Simulation summary

Formula; Space group; System; Theory; Remark; Result
anhydrous ammonia (NH3); #198; -; r2SCAN+rVV10; -; "shear modulus 7 GPa; Young's modulus 17 GPa"
berlinite (AlPO4); P3121; -; r2SCAN; -; net magnetic moment 0.00 μB per atom
Co3ZnGa2; P6/mmm; -; r2SCAN; the magnetic order is undecided; "largest atomic moment 1.56 μB; magnetisation 0.00 T; size of the spin polarisation at Fermi level 0.00 %; lead of parallel spins over the best other order -4 meV per magnetic atom"
Sc-Ni compound ScNi2; #227; -; r2SCAN; -; net magnetic moment 0.00 μB per atom
titanium niobium oxide (Ti5Nb2O14); #35; -; r2SCAN+U; -; volume 11.0 Å³ per atom
CaAl2Sb2O7; #155; -; HSE06; -; calculated least direct gap 4.65 eV
sodium manganese oxide (NaMn2O4); #62; -; r2SCAN; -; formation energy -2.10 eV per atom
MAB phase manganese aluminum boride; #65; (010)-oriented surface; r2SCAN; -; surface energy 1.92 J/m²